Calculated properties

At the PBEsol ΔSCF on r2SCAN geometries level, a Ga–Sc defect pair (Ga$_{\mathrm{Al}}$–Sc$_{\mathrm{Al}}$) in AlN (charge 0, atom: N with 2 Al at 1.87 Å, 1 Ga at 1.93 Å and 1 Sc at 2.07 Å, 1.9 Å from the defect) (remark: such values missed their lab check) shows a N 1s core-electron binding energy shift (ΔCEBE) relative to the pristine lattice of -0.17 eV. At the HSE06 on r2SCAN geometries level, Se-substituted GaP (F-43m, 3.12% Se occupancy on the P site, 7.7×10²⁰ cm⁻³) (neutral dopants in a periodic supercell, undoped r2SCAN lattice parameters, without SOC) (remark: not checked against measurements) shows a number of conduction electrons per impurity atom of 1 and a calculated band gap E$_{g}$ of the undoped host of 2.262 eV. According to HSE06 on r2SCAN geometries, a Zn atom (bonded to 4 O; 3.81 Å from the defect) at an O vacancy holding one H (charge -1; as H on metal; the missing O was bonded to 2 Ga and 1 Zn; nearest metals Ga at 1.4 Å, Zn at 1.9 Å, Ga at 2.3 Å, Ga at 3.0 Å and Zn at 3.4 Å) in am-InGaZnO$_{4}$ (remark: such values missed their lab check; a learned potential made the glass; it may ionize in a larger cell; metals trap two of the electrons, and in HSE06 such forms are almost never as stable as charge +1) has an electric quadrupole interaction constant C_Q(⁶⁷Zn) of 27.9 MHz. At the binary-encounter-Bethe (BEB) theory on G0W0 levels//ωB97X-D3(BJ) level, gaseous GeF3(OH) (name: trifluoro(hydroxy)germane) (remark: not checked against measurements) shows a ⟨σ$_{ion}$ v⟩ for Maxwellian electrons at kT_e = 2 eV of 2e-17 m³/s, a ⟨σ$_{ion}$ v⟩ for Maxwellian electrons at kT_e = 3 eV of 3.5e-16 m³/s, a ⟨σ$_{ion}$ v⟩ for Maxwellian electrons at kT_e = 5 eV of 4.1e-15 m³/s and a ⟨σ$_{ion}$ v⟩ for Maxwellian electrons at kT_e = 10 eV of 3.3e-14 m³/s. According to r2SCAN+rVV10, cation-deficient rocksalt Zn$_{0.67}$Mg$_{0.33}$O with 4.17% Ga and 2.08% compensating vacancies on the cation sublattice (zero pressure, one Zn$_{29}$Mg$_{16}$Ga$_{2}$O$_{48}$ SQS) (remark: this method missed its lab check) has a relative energy with respect to the wurtzite phase of -10.6 meV per formula unit. At the rev-vdW-DF2 level, O adsorbed as a single atom on Ru(0001) carrying 3.1 CH3C(NCH3)2 fragments/nm² (1.59 nm² cell, Me-amd: N,N'-dimethylacetamidinate) shows a q$_{Bader}$(ads) of -0.90 e, a ΔWF on adsorption of 0.03 eV and an upper end of the adsorbate's harmonic vibrational spectrum of 451 cm⁻¹. According to optB88-vdW//rev-vdW-DF2, CH3 adsorbed on Rh(211) precovered with 5.6 Cl per nm² (1.07 nm² cell) (remark: the same calculation in rev-vdW-DF2 missed its lab check on clean surfaces) has an adsorption energy ΔE$_{ads}$ (exothermic negative) of -1.91 eV and an E$_{ads}$ − E$_{ads}$(clean surface), positive if weaker of 0.44 eV. According to PBEsol, perovskite-type SrHfO$_{3}$ in which sodium replaces 1 of the strontium atoms and fluorine replaces 1 of the oxygen atoms in 8 formula units (lowest-energy ordering sampled, stress-free Pm structure, pseudocubic axes labeled so that a ≤ b ≤ c) (remark: not checked against measurements; includes local shifts around the defects) has an average a-axis polar displacement of hafnium atoms of 0.021 angstrom, a b component of the average Hf polar displacement of 0.009 angstrom, an average polar displacement of Hf along c of 0.000 angstrom and an ionic polarisation using formal charges of 2.4 μC/cm2. At the r2SCAN+rVV10 on rescaled r2SCAN geometries level, S at an interstitial site (S$_{\mathrm{i}}$) in TiSi$_{2}$ [No. 63] (S at its most stable position, relative to S$_{2}$ gas) (remark: not checked against measurements) shows a solution energy without ZPE correction of 4.16 eV and a dissolution energy with r2SCAN zero-point correction of 4.22 eV. At the PBEsol level, anatase TiO2 with 1 W for Ti and 2 N for O in 16 formula units (lowest arrangement found, stress-free, space group Pm, the ideal anatase cell's axes a ≤ b) (remark: not checked against measurements) shows a lattice parameter along the a axis of 3.760 angstrom, a length of lattice vector b of 3.813 angstrom, a lattice parameter c of 9.541 angstrom, a V/f.u. of 34.20 Å3 and a maximum deviation of the cell angles from 90° of 0.4 °. According to LAK on r2SCAN geometries, an In atom (bonded to 6 O; 3.95 Å from the defect) at interstitial H (charge -1; as a hydroxyl; nearest metals Zn at 2.6 Å, Zn at 2.6 Å, In at 2.6 Å, In at 2.8 Å and In at 2.8 Å) in amorphous phase of In-Ga-Zn-O with 2:1:3 cation stoichiometry (remark: such values missed their lab check, which had only other elements; a learned potential made the glass; it may ionize in a larger cell; metals trap two of the electrons, and in HSE06 such forms are almost never as stable as charge +1; includes a lasting rearrangement of the glass) has a quadrupole coupling constant C_Q of ¹¹⁵In of 193 MHz. According to ωB97X-D3(BJ), the pre-reactive complex of the gas-phase protonolysis reaction Ti(CH$_{3}$CH(CH$_{3}$)O)4 + CH$_{3}$OH -> Ti(CH$_{3}$CH(CH$_{3}$)O)3(CH$_{3}$O) + CH$_{3}$CH(CH$_{3}$)OH (spin multiplicity 1) has a ΔS(298 K, 1 bar) relative to separated reactants of -166.7 J/(mol K) and a Hirshfeld fragment charge (first reactant) of -0.12 e. At the r2SCAN+rVV10 level, MeOH adsorbed on GaN(10-10), with one OH on each top Ga and one H on each top N (molecular adsorbate, areal density 1.01 nm⁻²) shows a deformation energy of the substrate of 0.15 eV, a ΔE$_{def}$ of the adsorbate of 0.02 eV, an interaction energy between the distorted adsorbate and distorted surface of -0.93 eV, an E$_{ads}$,nl (nonlocal dispersion part of the adsorption energy) of -0.17 eV, a change in zero-point energy upon adsorption of 0.06 eV and a highest normal-mode wavenumber of the adsorbate in the harmonic approximation of 3286 cm⁻¹. According to transition-state theory on HSE06-D3(BJ)//r2SCAN+rVV10, the etch step Cl2(g) → Cl (held as an anion, near the surface but with no covalent bond to it) + Cl (on the site's own Si and its neighbour Si), with the surface's Si-Si (the named bond) parted (the first reaction of Cl2 near the Si-Si dimer bond of (*Si)2(*SiCl)SiCl; biaxially strained by -2%) on Cl-Si(100) surface (2×1, 1 Cl on each dimer atom) (computational cell spanning 1.14 nm² in the surface plane) (remark: r2SCAN+rVV10 missed its lab check on barriers; another bond may react more easily) has a log₁₀ of the barrier-crossing rate (s⁻¹ per free site) from the gas phase at 25 °C and 1 Torr of -10.3, a log₁₀ of the barrier-crossing rate (s⁻¹ per free site) from the gas phase at 250 °C and 1 Torr of -4.8, a log₁₀ of the barrier-crossing rate (s⁻¹ per free site) from the gas phase at 600 °C and 1 Torr of -1.8, a log₁₀ of the surface reaction rate constant k (s⁻¹) from the adsorbed state at 25 °C of -3.3 and a log₁₀ of the surface reaction rate constant k (s⁻¹) from the adsorbed state at 250 °C of 3.1. According to r2SCAN, Se on a lattice site (Se$_{\mathrm{C}}$) in C [No. 227] (μ$_{tot}$(q = 0) = 0 μB, μ$_{tot}$(q = -1) = 1 μB, q = 0 in a metastable atomic configuration) (remark: one charge would lose its carrier to a band; such values missed their lab check) has a reorganisation energy λ for q = 0, starting at the q = -1 equilibrium geometry of 0.28 eV, a Huang–Rhys S of the final charge state 0 after a vertical transition at the geometry of charge state -1 of 7.8, an effective phonon frequency ħΩ for charge state 0 in the 0/-1 configuration coordinate diagram of 36 meV and an effective phonon frequency ħΩ for charge state -1 in the 0/-1 configuration coordinate diagram of 29 meV. According to LC-ωPBE-D3(BJ)/SMD//B3LYP-D4, the aqueous Si-Si cleavage reaction between HF and the SiH(SiH$_{3}$)$_{2}$-SiH$_{3}$ cluster model of silicon (no further explicit solvent waters, etchant at 1 M, direct pathway, no adduct) (remark: this method missed its lab check) has a Gibbs free energy barrier at 25 °C (largest rise from the reactants or any preceding minimum) of 192.4 kJ mol⁻¹ and a log₁₀(k$_{TST}$/s⁻¹) per bond (25 °C, [etchant] = 1 M) of -20.9. According to r2SCAN+rVV10 on rescaled r2SCAN geometries, P trapped at a vacancy of Ti in TiSi [Pnma] (remark: not checked against measurements) has a base-10 logarithm of the number of vacancies per host atom needed to bind half of the phosphorus atoms at 100 °C of -39.7, a base-10 logarithm of the number of vacancies per host atom needed to bind half of the phosphorus atoms at 400 °C of -22.2 and a base-10 logarithm of the number of vacancies per host atom needed to bind half of the phosphorus atoms at 800 °C of -14.1. At the PBEsol on r2SCAN geometries level, vacancy-assisted Cd migration in Mo$_{2}$C [No. 60] (Mo-site substitution plus Mo vacancy, a < c < b cell convention) (remark: not checked against measurements; activation energies built on it missed their lab check) shows an activation energy for migration in three dimensions of 3.19 eV and a highest saddle-point energy for solute jumps, relative to the most stable solute–vacancy pair of 1.18 eV. According to harmonic transition-state theory on rev-vdW-DF2, HCHO* dissociation to CH$_{2}$* + O* on the HfN(100) surface exposing both Hf and N (remark: this method missed its lab check on barriers) has a log10 of the forward rate constant in s⁻¹ at 200 °C of 3.1, a log10 of the forward rate constant in s⁻¹ at 300 °C of 4.9, a log10 of the forward rate constant in s⁻¹ at 400 °C of 6.2, a 300 °C reverse rate constant per site at unit coverages, log10(k/s⁻¹) of 3.6 and a log10 of the fraction of gas-phase collisions with the surface that lead to reaction at 300 °C of 0.0. At the r2SCAN+rVV10 level, the band of the rock of CH3 bonded to C (mixed with the rock of CH2 bonded to C and N; the highest in wavenumber of 3 such; one mode per cell) at the reacting site after the step O-H* + SiMe3(NEt2) → O-SiMe2(NEt2)* + CH4 on hydroxylated α-cristobalite SiO$_{2}$(101) (single silanols, 4.9 OH/nm²) (cell covering 1.6 square nanometres) (remark: the product may have lower forms) shows a weight of the assigned motion in the band of 41 %. At the r2SCAN level, a Zn atom (bonded to 4 O; 3.28 Å from the defect) at an O vacancy (charge 0; the missing O was bonded to 2 Ga and 1 Zn; nearest metals Ga at 1.4 Å, Zn at 1.8 Å, Ga at 2.0 Å, Zn at 3.1 Å and Zn at 3.2 Å) in amorphous Ga-Zn oxide (Ga:Zn = 1:1) (remark: such values missed their lab check; a learned potential made the glass) shows an electric quadrupole interaction constant C_Q(⁶⁷Zn) of -27.1 MHz and an asymmetry parameter η of the electric field gradient tensor of 0.61. According to optB86b-vdW, a parallel bilayer of CdI2-type ZnBr2 on HfSe2 sliding from AbC AbC to AbC BcA stacking (atomic planes listed from the bottom, A/B/C for anions, layers strained to share one in-plane unit cell) (remark: not checked against measurements) has a lattice const. of 3.731 angstrom, a change in the potential step ΔV = V(vacuum above) − V(vacuum below) of -46.0 mV and a magnitude of ΔP_2D/2 on switching (out-of-plane dipole per unit area) of 0.203 pC/m. According to binary-encounter-Bethe (BEB) theory on G0W0 levels//ωB97X-D3(BJ), gaseous InBr3(NHMe2) (name: tribromo(dimethylamine)indium) (remark: this method missed its lab check) has a peak value of the total electron ionisation cross-section Q$_{ion}$ of 25.1 Å². At the r2SCAN ΔSCF on HSE06 geometries level, a Zr atom (bonded to 5 O at 1.98 to 2.20 Å; 8.6 Å from the defect's centre; 0.7 Å into the amorphous SiO2 from the SiO2/ZrO2 interface nearest the channel's upper face) at interstitial H (charge +1; 0.9 Å into the Si from the Si/SiO2 interface at the channel's upper face) in a stack of Si(001)/SiO$_{2}$/ZrO$_{2}$ stack (remark: atoms' shifts narrowly missed their lab check; one small model of the interface; a final state kept from drawing electrons into an empty level; includes this model's interface dipole) shows a ΔBE(Zr 3d) vs. the interior mean of defect-free amorphous ZrO$_{2}$ of 0.71 eV. According to r2SCAN, an O atom (bonded to 4 In; 3.45 Å from the defect) at interstitial H (charge +1; as a hydroxyl; nearest metals In at 2.5 Å, In at 2.6 Å, In at 2.7 Å, Ga at 2.8 Å and Ga at 2.8 Å) in indium gallium oxide (amorphous, 1 In per 1 Ga) (remark: not checked against measurements; a learned potential made the glass; includes a lasting rearrangement of the glass; without the cell's charged background, about 0.2 eV higher per unit of positive charge; with the core hole its sign may differ) has an initial-state O 1s core-level binding energy shift relative to the O average in the defect-free film of 0.27 eV and an initial-state O 1s core-level shift (CLS) from the same atom's binding energy in the pristine structure of 0.21 eV. At the PBEsol ΔSCF on r2SCAN+rVV10 geometries level, an N atom (bonded to 2 C and Si) of intact adsorbed SiH3(NiPr2) on F-terminated m-HfO$_{2}$($\bar{1}$11) (18.3 F nm⁻²) (adsorbate coverage of 0.76 per nm²) (remark: its lab check passed, but had no case like this; the surface is metastable, as it has a lower form; a bond of the surface opens) shows a N 1s core-level binding energy (CLBE, from the surface's pre-adsorption vacuum level, aligned to one measured peak) of 404.01 eV. At the r2SCAN level, V_O with 2 N substituting for 2 adjacent O, near the amorphous Al$_{2}$O$_{3}$/amorphous SiO$_{2}$ interface (within non-crystalline Al$_{2}$O$_{3}$, 0.6 Å from interface no. 1) (remark: one site in one model; includes a wider rearrangement of the stack; the same calculation in HSE06 missed its lab check) shows a trap energy E$_{T}$ − E$_{V}$ for the 0/-1 transition, with respect to the a-Al$_{2}$O$_{3}$ valence band of 3.30 eV. According to r2SCAN-D4/SMD//B3LYP-D4, the aqueous oxidation of the Si-Si bond of SiH(OH)-Si on an edge of a ten-atom cage cut from silicon and capped with H, as on a (100) face (a cluster model of silicon) by H2O2 with NH3 (3 further explicit waters, etchant at 1 mol/L, its parts already together, multistep oxidation) (remark: this method missed its lab check) has a complexation free energy at 25 °C (reactant complex minus separated reactants) of 5.7 kJ mol⁻¹, a ΔG of TS1 for Si-O bond formation at 25 °C with respect to the separate reactants of 39.1 kJ mol⁻¹, a ΔG(separated reactants → intermediate adduct) at 25 °C of 28.6 kJ mol⁻¹, a free energy of the second transition state (Si–O bond forming, Si–Si and O–O bonds breaking, hydrogen transfer) with respect to the isolated reactants at 25 °C of 11.8 kJ mol⁻¹ and a G(product complex) − G(separated reactants) at 25 °C of -481.3 kJ mol⁻¹. At the rev-vdW-DF2 level, the band of the Sn-Cl stretch of Cl bonded to Sn (one mode per cell) at the reacting site after the step HfCl4 → HfCl3* + Cl* on clean SnO$_{2}$(110) (rutile) (cell covering 1.3 square nanometres) (remark: the product may have lower forms) shows an avg. bond length (stretching bonds) of 2.372 angstrom. At the RPBE level, a N–vacancy defect pair (N$_{\mathrm{i}}$–V$_{\mathrm{Sc}}$) in Al$_{2}$Sc [No. 227] (in a hole beside the vacant site) (remark: not checked against measurements) shows a formation energy relative to that of another arrangement of the same pair of -0.22 eV, a formation energy relative to the most stable N site in the extreme Al-rich limit, where a native defect has zero formation energy of 0.82 eV, a formation energy relative to the most stable N site in the extreme Sc-rich limit, where a native defect has zero formation energy of 2.67 eV and a formation energy above that of the most favorable N site, for chemical potentials at the middle of their allowed range of 1.74 eV. According to HSE06, a Sn-on-S substitution (Sn$_{\mathrm{S}}$) in stibnite Sb$_{2}$S$_{3}$ [No. 62] (Wyckoff position 4c, 3-fold coordinated by Sb, mean distance 2.75 Å, elemental reservoirs) (remark: an unsure finite-size correction; not checked against measurements) has a formation energy (charge +6, Fermi level at VBM) of -2.31 eV. According to RPBE, Co at the coincidence interface of Ir(111) with N-terminated wurtzite AlN(000-1) (one solute atom per 0.77 nm², matched at 4:3 surface cells, rotated by 30°, AlN strained by 1% and 1%) (remark: the same calculation in r2SCAN missed its lab check; an idealized interface, with no sites tried inside the AlN; the fracture surfaces are metastable; includes a transfer of charge that parted faces wouldn't have) has a ΔW$_{sep}$ per solute atom (Rice-Wang), solute on the AlN fracture surface, negative for embrittlement of -0.52 eV.